ωB97X-D3(BJ) run on AlH2(C2H5) + H2 → AlH3 + C2H6 protolysis transition state in the gas phase, singlet path finished: H-C distance (forming bond) = 1.49 Å, H-C Mayer bond order (forming bond) = 0.27
ωB97X-D3(BJ) run on the transition state of the gas-phase protolysis Co(CH2CHCH2)(CO)3 + CH3CH(CH3)OH → Co(CH3CH(CH3)O)(CO)3 + CH3CHCH2, triplet path finished: H-C distance (forming bond) = 1.45 Å, H-C Mayer bond order (forming bond) = 0.51
ωB97X-D3(BJ) run on prereaction complex for gas-phase formation of InF3 and CH4 from In(CH3)F2 and HF by protonolysis, singlet finished: H-C distance (bond that the reaction forms) = 3.78 Å, H-C Mayer bond order (bond that the reaction forms) = 0.00
ωB97X-D3(BJ) run on transition state of the gas-phase protolysis Ru(C2H5)Cp(CO)2 + CH3SH → Ru(CH3S)Cp(CO)2 + C2H6, singlet path finished: H-C distance (forming bond) = 1.30 Å, H-C Mayer bond order (forming bond) = 0.42
ωB97X-D3(BJ) run on reactant complex of the gas-phase reaction MoH2Cp2 + C6H5OH → MoH2(OC6H5)Cp + CpH, singlet; second reactant: a molecular model of a phenolic hydroxyl; surface modeled: an oxidised carbon mask, or a resist finished: H-C distance (bond that the reaction forms) = 2.70 Å, H-C Mayer bond order (bond that the reaction forms) = 0.00
ωB97X-D3(BJ) run on transition state of the gas-phase protolysis RhCp(CO)2 + CH3CH2OH → Rh(CH3CH2O)(CO)2 + CpH, singlet path finished: H-C distance (forming bond) = 1.25 Å, H-C Mayer bond order (forming bond) = 0.63
ωB97X-D3(BJ) run on intermediate in the gas-phase protonolysis reaction Pt(CH2CHCH2)2 + HI → Pt(CH2CHCH2)I + CH3CHCH2, singlet, whose only reacting bonds are the old Pt-C and the new Pt-I finished: H-C distance (bond that the reaction forms) = 2.53 Å, H-C Mayer bond order (bond that the reaction forms) = 0.05
ωB97X-D3(BJ) run on Sn(CH3)4 + N2H4 → Sn(NH2NH)(CH3)3 + CH4 protolysis transition state in the gas phase, singlet path finished: H-C distance (forming bond) = 1.59 Å, H-C Mayer bond order (forming bond) = 0.44
ωB97X-D3(BJ) run on transition state of the gas-phase protolysis Rh(EtCp)(cod) + CH3OH → Rh(CH3O)(cod) + EtCpH, singlet path; EtCpH: 1-ethylcyclopentadiene, cod: 1,5-cyclooctadiene finished: H-C distance (forming bond) = 1.25 Å, H-C Mayer bond order (forming bond) = 0.63
ωB97X-D3(BJ) run on SiH3CH3 + H2 → SiH4 + CH4 protolysis transition state in the gas phase, singlet path finished: H-C distance (forming bond) = 1.35 Å, H-C Mayer bond order (forming bond) = 0.37
ωB97X-D3(BJ) run on transition state of the gas-phase protolysis YCp3 + HI → YCp2I + CpH, singlet path finished: H-C distance (forming bond) = 1.68 Å, H-C Mayer bond order (forming bond) = 0.19
ωB97X-D3(BJ) run on the transition state of the gas-phase protolysis Rh(EtCp)(CO)2 + CH3SH → Rh(CH3S)(CO)2 + EtCpH, singlet path; EtCpH: 1-ethylcyclopentadiene finished: H-C distance (forming bond) = 1.36 Å, H-C Mayer bond order (forming bond) = 0.45
ωB97X-D3(BJ) run on transition state of the gas-phase protolysis Ni(CH2CHCH2)Cp + (CH3)3CNH2 → Ni((CH3)3CNH)Cp + CH3CHCH2, singlet path finished: H-C distance (forming bond) = 1.31 Å, H-C Mayer bond order (forming bond) = 0.65